First-principles data

| crystal | space group | method | theoretical Eg^SOC [eV] |
|---|---|---|---|
| SrAu2Zn2 | I4/mmm | DFT (r2SCAN) | 0.00 |